Computed values

gas-phase reaction Zn(dmap)2 → Zn(dmap) + dmap, dmap: 1-dimethylamino-2-propoxo / ωB97M-V//PBE0-D3(BJ) (remark: not checked against measurements; unsure, as CCSD(T) disagrees) / bond strength as the dissociation enthalpy at T = 298 K 417.7 kJ mol⁻¹ / free energy change ΔG for the reaction at 298 K, 1 bar 351 kJ mol⁻¹ / free energy change ΔG for the reaction at 500 K, 1 bar 303 kJ mol⁻¹ / free energy change ΔG for the reaction at 700 K, 1 bar 256 kJ mol⁻¹
gas-phase reaction MoF5(OH) → MoF5 + OH / PBE0-D3(BJ) (remark: not checked against measurements) / bond strength as the dissociation enthalpy at T = 298 K 270.1 kJ mol⁻¹ / entropy change of the reaction at 298 K and 1 bar 163 J/(mol K)
the gas-phase reaction AlH2Cl → AlH2 + Cl / PBE0-D3(BJ) (remark: not checked against measurements) / bond strength as the dissociation enthalpy at T = 298 K 489.5 kJ mol⁻¹ / entropy change of the reaction at 298 K and 1 bar 125 J/(mol K)
gas-phase reaction Hf(NH2)(NMe2)3 → Hf(NMe2)3 + NH2 / CCSD(T)//PBE0-D3(BJ) (remark: not checked against measurements) / bond strength as the dissociation enthalpy at T = 298 K 442.0 kJ mol⁻¹
gas-phase reaction WMeF5 → WF5 + Me / ωB97M(2)//PBE0-D3(BJ) / bond strength as the dissociation enthalpy at T = 298 K 203.1 kJ mol⁻¹
the gas-phase reaction AlMe2(StBu) → AlMe2 + StBu / r2SCAN-D4//PBE0-D3(BJ) (remark: not checked against measurements) / bond strength as the dissociation enthalpy at T = 298 K 371.3 kJ mol⁻¹
gas-phase reaction Ir(Me-amd)(C2H4)2 → Ir(C2H4)2 + Me-amd, Me-amd: N,N'-dimethylacetamidinato / CCSD(T)//PBE0-D3(BJ) (remark: not checked against measurements; the program warned about an electronic state) / bond strength as the dissociation enthalpy at T = 298 K 367.8 kJ mol⁻¹
gas-phase reaction CrI2 → CrI + I / ωB97M-V//PBE0-D3(BJ) / bond strength as the dissociation enthalpy at T = 298 K 219.4 kJ mol⁻¹ / free energy change ΔG for the reaction at 298 K, 1 bar 187 kJ mol⁻¹ / free energy change ΔG for the reaction at 500 K, 1 bar 164 kJ mol⁻¹ / free energy change ΔG for the reaction at 700 K, 1 bar 140 kJ mol⁻¹
the gas-phase reaction BH2(NEt2) → BH(NEt2) + H / PBE0-D3(BJ) (remark: not checked against measurements) / bond strength as the dissociation enthalpy at T = 298 K 425.8 kJ mol⁻¹ / entropy change of the reaction at 298 K and 1 bar 125 J/(mol K)
the gas-phase reaction SbMe2(SiMe3) → SbMe2 + SiMe3 / r2SCAN-D4//PBE0-D3(BJ) / bond strength as the dissociation enthalpy at T = 298 K 232.4 kJ mol⁻¹
the gas-phase reaction BMe2(OMe) → BMe2 + OMe / ωB97M-V//PBE0-D3(BJ) (remark: not checked against measurements) / bond strength as the dissociation enthalpy at T = 298 K 570.2 kJ mol⁻¹ / free energy change ΔG for the reaction at 298 K, 1 bar 517 kJ mol⁻¹ / free energy change ΔG for the reaction at 500 K, 1 bar 480 kJ mol⁻¹ / free energy change ΔG for the reaction at 700 K, 1 bar 443 kJ mol⁻¹
the gas-phase reaction MoI2 → MoI + I / r2SCAN-D4//PBE0-D3(BJ) / bond strength as the dissociation enthalpy at T = 298 K 250.9 kJ mol⁻¹